According to r2SCANh, monoclinic V2O3 has a magnetic moment of 0.00 μB/atom.
At the r2SCAN+U level, Ti2VO4 (Fdd2) shows a bulk modulus of 176 GPa.
According to r2SCAN, HfTiC2 (R-3m) has a formation energy of -0.99 eV/atom.
At the HSEsol level, Zn3In2Te6 (R3) shows a calculated least direct gap of 1.55 eV, a density of 5.79 g/cm³ and an energy above competing phases of 18 meV/atom.